First-principles data

Crystal  Space group  System  Theory  Remark  Result
a-In–Ga–Zn–O with cation ratio In:Ga:Zn = 3:1:2  -  O atom (bonded to 1 In and 2 Zn; 3.54 Å from the defect) at an O vacancy (charge +2; the missing O was bonded to 1 In, 1 Ga and 2 Zn; nearest metals Zn at 2.6 Å, Zn at 2.9 Å, Ga at 3.1 Å, In at 3.1 Å and In at 3.4 Å)  r2SCAN meta-GGA  not checked against measurements; a learned potential made the glass; includes a lasting rearrangement of the glass; without the cell's charged background, about 0.2 eV higher per unit of positive charge; with the core hole its sign may differ  initial-state ΔBE(O 1s) vs. the O mean in the defect-free film 0.03 eV; initial-state O 1s core-level binding energy shift relative to the same atom in the defect-free structure 0.20 eV
cleavage reaction Si2H6(a) → 2 SiH3(a) on the N(CH3)2-covered Mo(110) facet (2.7 N(CH3)2 per square nanometre)  -  1.12 nm² surface supercell  RPBE//rev-vdW-DF2  only an estimate, as no saddle converged; a reactant or product has no intact minimum  reverse activation energy relative to the separately adsorbed products 3.43 eV; E_TS − E(gas-phase reactant) 0.15 eV
threefold-coordinated Si atom (O_3≡Si•) near the interface of SiO2 on Si(001) (model 2)  -  2.6 Å into the amorphous SiO2 from interface 1, total charge 0, reaction: Si• + H2O → Si-OH + H  r²SCAN + harmonic transition-state theory  one path at one site in one model; only H's modes are counted; no tunnelling; not checked against measurements  k_f,H/k_f,D at 125 °C 5.2; k_f,H/k_f,D at 400 °C 2.8; KIE (k_H/k_D) of the reverse reaction at 125 °C 0.8; KIE (k_H/k_D) of the reverse reaction at 400 °C 1.1
SiO2/strained-Si0.5Ge0.5(001) (in-plane lattice constant of Si)  -  mean line of the regular O atoms inside the amorphous SiO2 in a stack  PBEsol on HSE06 geometries  one small model of the interface; the alloy is an ordered stand-in  spread (standard deviation) of initial-state 1s core-level shifts among oxygen atoms 0.15 eV
dissociation of adsorbed CH3NCH into adsorbed CH3N and CH on the Si-terminated Mo3Si(110) surface  -  -  optB88-vdW//rev-vdW-DF2  the same calculation in rev-vdW-DF2 missed its lab check  forward barrier E_a,fwd, referenced to the adsorbed reactant 0.92 eV
Mo-doped β-Ga2O3 (C2/m, 4.17% of Ga sites substituted, 1.6×10²¹ cm⁻³)  -  ordered array of neutral impurities, 6 nearest-neighbor O, pure host's r2SCAN lattice, spin-orbit coupling neglected  LAK on r²SCAN geometries  not checked against measurements  doped-to-undoped conduction band velocity ratio at the filling level for one electron per dopant, corrected for supercell band folding 0.98; Bloch spectral weight of the unfolded CB where E_F would lie if each dopant donated one electron 97 %; site-projected CB weight on Mo (at the filling level for 1 electron/dopant) 0.7 %; conduction-band character from the original atom on the dopant site before substitution, at the one-electron-per-dopant Fermi level 2.1 %
hydroxylated α-Al2O3(0001) with a bridging OH density of 15.3 nm⁻²  -  band of the rock of CH3 bonded to O (2 modes per cell) at the reacting site after the step O-H* + Hf(MeCp)2Me(OMe) → O-Hf(MeCp)2(OMe)* + CH4, 1.4 nm² supercell  rev-vdW-DF2  not checked against measurements; the product may have lower forms  IR intensity per cell with the field normal to the surface 14 km/mol
the gas-phase reaction Zn(NEtMe)2 + H2O → Zn(NEtMe)(OH) + HNEtMe  -  -  ωB97M(2)//PBE0-D3(BJ)  not checked against measurements  molar enthalpy of reaction, Δ_rH_m, at 298 K -20.1 kJ/mol
surface decomposition of WOCl4* to WOCl3* + Cl* on the Si termination of tetragonal-phase WSi2(112)  -  -  rev-vdW-DF2  this method missed its lab check; the barrier may be too low, as DFT didn't follow the whole path; the saddle is mainly another motion than the bond's breaking  forward barrier E_a,fwd, referenced to the adsorbed reactant 0.36 eV; E_TS − E(gas-phase reactant) -1.96 eV
gas-phase dissociative electron attachment e⁻ + SnH2(NMe2) → SnH(NMe2)⁻ + H  -  -  PBE0-D3(BJ)//ωB97X-D3(BJ)  not checked against measurements  minimum energy thermochemically required for the reaction at 0 K 0.84 eV
fluorinated m-ZrO2(-111) with 18.0 F/nm²  -  ligand transfer F* + Si(CH3)4 → CH3* + SiF(CH3)3, which hands CH3 to a top Zr atom (originally bonded to 5 F and 3 O), surface unit cell of 1.33 nm²  ωB97M-V//r²SCAN+rVV10  not checked against measurements; the starting site has a lower form; the surface is metastable, as it has a lower form  E_ads of the reactant prior to reaction (more negative = stronger binding) -0.43 eV; energy of the separated products relative to the separated reactants, in the most stable surface configuration found 0.65 eV
the gas-phase dissociation Te(CF3)Cl⁻ → Te(CF3)⁻ + Cl  -  -  ωB97M-V//ωB97X-D3(BJ)  not checked against measurements  E_diss at 0 K 1.98 eV
cubic InP  No. 216  H_i center, charge -1, atom: In with 1 H at 2.06 Å and 4 P at 2.56 to 2.74 Å, 2.1 Å from the defect  PBEsol ΔSCF on r²SCAN geometries  such values missed their lab check, which had only other elements; one k-point can split like atoms by about 0.3 eV  In 3d binding energy shift with respect to the pristine bulk -0.57 eV
a-In–Ga–Zn–O with cation ratio In:Ga:Zn = 1:3:6  -  Ga atom (bonded to 4 O; 3.75 Å from the defect) at an O vacancy (charge 0; the missing O was bonded to 1 Ga and 2 Zn; nearest metals Zn at 1.6 Å, Ga at 1.6 Å, Zn at 2.2 Å, Zn at 2.6 Å and Ga at 3.3 Å)  r2SCAN meta-GGA  not checked against measurements; a learned potential made the glass; with the core hole its sign may differ  initial-state ΔBE(Ga 1s) vs. the Ga mean in the defect-free film -0.40 eV; initial-state Ga 1s core-level binding energy shift relative to the same atom in the defect-free structure 0.06 eV
a-In–Ga–Zn–O with cation ratio In:Ga:Zn = 2:1:3  -  Zn atom (bonded to 4 O at 1.87 to 2.16 Å), quenched sample no. 1, free of defects  LAK on r²SCAN geometries  such values missed their lab check; a learned potential made the glass  ⁶⁷Zn quadrupolar coupling constant C_Q -34.1 MHz
Co(CO)3(NO) on the 2×1 Si(100) surface, each dimer half OH- and half H-terminated, with the OH ends all on one side of the row  -  undissociated, 0.85 molecules/nm²  HSE06-D3//r²SCAN+rVV10  not checked against measurements; at best metastable, as a reacted form is lower in r2SCAN+rVV10  energy of adsorption, negative when adsorption is favorable -0.44 eV